DFT results

## H-transfer step from adsorbed CH3C(CH2)OH to the Ru(10-15) surface, CH3C(CH2)OH* → CH3C(CH)OH* + H*
r2SCAN+rVV10//rev-vdW-DF2 results
remark: not checked against measurements
Δ_rE for separately adsorbed species: -0.24 eV

## Cl-transfer step from adsorbed SiH2Cl2 to the Mo(321) surface, SiH2Cl2* → SiH2Cl* + Cl*
RPBE//rev-vdW-DF2 results
remark: not checked against measurements
Δ_rE for separately adsorbed species: -3.41 eV